First-principles data

Task: estimate the GW (G₀W₀@r²SCAN) result for Rb2ReCl6 (Fm-3m).
Answer: optical transition energy (median) 11.76 eV

Q: What does GGA-PBEsol give for HfBi (P2_13, #198)?
A: The mass density is 13.82 g/cm3, the mean distance to the closest neighbouring atom is 2.957 Å, the a-axis lattice constant is 5.711 Å and the average Hf-site bond length (13 nearest neighbors) is 3.268 Å.

Q: What does PET-OMAD-S (machine-learned potential) give for In7N3As3Sb (Imm2, #44)?
A: The formation enthalpy is 0.08 eV atom⁻¹.

Task: estimate the r²SCAN result for BeCu2GeS4 (Aem2, #39).
Answer: E_onset (α = 10 μm⁻¹) 1.941 eV, reflectivity at 589 nm 30.51 %, refractive index at a wavelength of 589 nm 3.299, extinction coefficient at 589 nm 0.714, refractive index at a wavelength of 193 nm 2.459 and extinction coefficient at 193 nm 1.346